First-principles data

* Zr2PdN (Cmcm): r2SCAN magnetic moment 0.00 μB per atom
* Sc₃Sb (Pm3̄m, No. 221): PBEsol magnetic moment 0.42 μB per atom
* PaPtP (P63/mmc): PBEsol magnetic moment 0.00 μB per atom
* RbIBr2 (P21/m): r2SCAN+rVV10 magnetic moment 0.00 μB per atom
* PbTl₄Mg₄Na (P4/m, No. 83): r2SCAN magnetic moment 0.00 μB per atom
* RbH (Cmcm, No. 63): r2SCAN+rVV10 magnetic moment 0.00 μB per atom
* K2Cu5Te5 (Cmcm): r2SCAN magnetic moment 0.00 μB per atom
* NdTaO4 (P21/c): r2SCAN (remark: 4f moments left out) magnetic moment 0.00 μB per atom
* TlPb2SbTe4 (Cmmm): r2SCAN+rVV10 magnetic moment 0.00 μB per atom
* BaCdOS (P63mc): r2SCAN magnetic moment 0.00 μB per atom
* PbBaLi₂ (Pmmn, No. 59): r2SCAN+rVV10 magnetic moment 0.00 μB per atom
* KGeAs (P6₃mc, No. 186): r2SCAN magnetic moment 0.00 μB per atom